Simulation summary

| Compound | Case | Functional | Remark | Initial-state O 1s core-level binding energy shift relative to the O average in the defect-free film [eV] | Initial-state O 1s core-level binding energy shift relative to the same atom in the defect-free structure [eV] |
|---|---|---|---|---|---|
| a-InGaZnO4 (low density, 5.24 g/cc) | O atom (bonded to 2 In and 1 Zn; to 2 In, 1 Ga and 1 Zn without the defect; 2.17 Å from the defect) at interstitial H (charge +1; as a hydroxyl; nearest metals Zn at 2.5 Å, Zn at 2.5 Å, In at 2.8 Å, In at 2.8 Å and Ga at 2.9 Å) | r²SCAN | not checked against measurements; a learned potential made the glass; includes a lasting rearrangement of the glass; without the cell's charged background, about 0.2 eV higher per unit of positive charge; with the core hole its sign may differ | -0.12 | -0.71 |